Computed values

When La on Hf's site next to Si on Hf's site in HfZrO4 in Pc (polar orthorhombic phase, Hf and Zr in alternate (001) planes, charge 0, spin 1/2, about C1 symmetry, nucleus: La with 8 O at 2.32 to 2.91 Å, part of the defect, 4.56 Å from the atom with the most spin) is calculated with DD-PBE0 on HSE06 geometries (remark: a lower, rearranged state exists), the Voronoi atomic spin population ρ is 0.007 electrons. When the reaction Rh(EtCp)(chd)* → Rh(chd)* + (EtCp)* on Rh(111) precovered with 10.2 H per nm² (1.57 nm² cell, chd: 1,3-cyclohexadiene) is calculated with optB88-vdW//rev-vdW-DF2 (remark: the same calculation in rev-vdW-DF2 missed its lab check on clean surfaces' barriers; DFT didn't follow the whole path; the saddle is mainly another motion than the bond's breaking), the activation energy from the adsorbed reactant is 0.59 eV. When tantalum incorporated on the hafnium sublattice next to an interstitial hydrogen atom in baddeleyite-type HfO₂ (spin-polarized, total moment 0 μB at charge state 0 and 1 μB at charge state -1) is calculated with HISS, the mass-weighted structural difference ΔQ = (Σ mi ΔR_i²)^½ between charge states 0 and -1 is 1.87 amu^½ Å and the largest shift in atomic position between the relaxed 0 and -1 charge states is 0.19 angstrom. We ran HISS on a substitutional selenium dopant in diamond (C) (spin-polarized, total moment 0 μB at charge state +2 and 1 μB at charge state +1) (remark: the carrier changes its orbital on the way; such barriers missed their lab check, and real ones can be far lower) and found that its Marcus electron-capture barrier, q = +2 is 1.54 eV.